[r²SCAN] AuPd5Sn6 (P-3m1, #164): formation energy = -0.44 eV per atom
[EAM (force field)] dhcp Al (P63/mmc, #194), biaxially strained by +1.5% in the (0001) plane: energy relative to the unstrained cell = 2.734 meV/atom, mean in-plane stress, positive in tension = 1.751 GPa
[HSE] Mg2CdSnSe4 (Fmmm) (remark: doubtful: it includes the strain energy of another functional's geometry): formation energy = -0.90 eV per atom
[GGA-PBEsol] SbAsTe3 (Pm, #6), ordered, space group Pm, 67% unlike pairs: energy relative to the P21/m order = 3.361 meV/atom
[SOGGA] HfCo3Si4 (Pm, #6) (remark: doubtful: it includes the strain energy of another functional's geometry): formation energy = -0.57 eV per atom
[PBEsol+DMFT] thortveitite-type Mn2V2O7: largest lasting moment of a d shell in the paramagnet = 4.816 μB, largest instantaneous moment of a d shell = 4.836 μB
[PBEsol+SOC] Hf2FeAl (P4/mmm, #123), spin-parallel state: density of states within about 0.4 eV of the Fermi level = 0.659 states/eV per atom, largest spin moment on one atom = 1.154 μB, largest orbital moment on one atom, in size = 0.038 μB
[PBEsol+D3] C10H16N2O3S4 (C2/c, #15): computed smallest direct gap = 2.802 eV
[LDA+U] zircon-type YVO4: electron effective mass = 1.16 electron masses
[GGA-PBEsol] CuAg (Pmma): elastic Debye temperature = 237.7 K
[PET-MAD-S 1.6 (machine-learned potential)] MgAg2GeSe4 (C2, #5): volume = 25.8 Å³ per atom
[GGA-PBEsol] Co3Pd2 (P-3m1): formation energy = 0.09 eV per atom
[PET-OMat-S (machine-learned potential)] LaZnGa (Imma, #74): volume = 21.6 Å³ per atom
[PET-OMat-S (machine-learned potential)] Rh5CuGa4 (P4/mmm, #123): elastic constant C44 = 74.18 GPa, Poisson's ratio (Hill average) = 0.324, longitudinal speed of sound in a polycrystal = 5.154 km/s, transverse speed of sound in a polycrystal = 2.632 km/s, elastic Debye temperature = 365.9 K
[GGA-PBEsol] Mg5ZnSe3Te3 (P3m1, #156): formation energy = -0.93 eV per atom
[BEEF-vdW] FeIr2Al4 (P42/mmc): volume = 14.6 Å³ per atom
[rVV10] C12H8N2O4 (P-1, #2), at 1 gigapascals (remark: doubtful): hole mass (harmonic mean over directions) = 5.842 m_e
[rVV10] C9H8INO2S (P-1, #2) (remark: without LO-TO splitting): highest zone-center phonon = 3052 cm⁻¹
[MACE-MPA-0 (machine-learned potential)] chalcopyrite CuAlS2 (I-42d), +2% biaxial strain in the (110) plane: energy relative to the unstrained cell = 6.546 meV/atom, mean in-plane stress, positive in tension = 2.758 GPa
[r²SCAN] Sr2CaMgCl8 (Cmmm, #65): energy relative to the Immm order = -2.575 meV/atom
[WC] WNb (Cmme, #67): density of states within about 0.2 eV of the Fermi level = 0.662 states/eV per atom, mean Fermi velocity = 6.080 10⁵ m/s
[r2SCAN+D3(BJ)] ordered Mg2SeI1.5Br0.5 (Cm, #8) (remark: doubtful): electron effective mass = 0.40 electron masses
[rev-vdW-DF2] Au3InSn2 (P4mm, #99): computed band gap = 0.00 eV
[LAK] Ir2NiSn (P4/mmm, #123): density of states within about 0.2 eV of the Fermi level = 0.742 states/eV per atom, mean Fermi velocity = 3.438 10⁵ m/s
[DFT-LDA] FeSi-type RuGe, +0.75% [001] uniaxial strain: onset of strong absorption (10 per μm) = 0.297 eV, reflectance at 589 nm = 54.91 %, refractive index at 589 nm = 4.516, extinction coefficient at 589 nm = 3.104, refractive index at 193 nm = 2.570, extinction coefficient at 193 nm = 2.912
[r2SCAN+D3(BJ)] Ti2NbSnS8 (P2/m): bulk modulus = 42 GPa
[HSE] Al2Ni (I4/mcm): density of states within about 0.4 eV of the Fermi level = 0.300 states/eV per atom
[HSE12] Cu2NiSn (P4/nmm), on the lattice of Ag2NiSn (remark: doubtful: it relaxed to a cell whose proportions differ from the given one's by over 8%): density of states within about 0.2 eV of the Fermi level = 0.273 states/eV per atom
[MN12-SX] ScPtCo2 (P4/mmm, #123): magnetic moment = 0.61 μB per atom
[GGA-PBEsol] NbW2CN2 (Amm2, #38), -1% [100] uniaxial strain: density of states within about 0.2 eV of the Fermi level = 0.311 states/eV per atom, energy relative to the unstrained cell = 2.665 meV/atom, uniaxial stress, positive in tension = -8.121 GPa
[DSH] Li7TaO6 (R3, #146), +1.5% [0001]/[11-20] shear strain: onset of strong absorption (10 per μm) = 8.027 eV, reflectance at 589 nm = 6.830 %, refractive index at 589 nm = 1.708, extinction coefficient at 589 nm = 0.000, refractive index at 193 nm = 1.944, extinction coefficient at 193 nm = 0.000
[r²SCAN] ordered In0.25Ga0.75Ni (R-3m, #166), +1.5% [11-20] uniaxial strain: volume = 12.9 Å³ per atom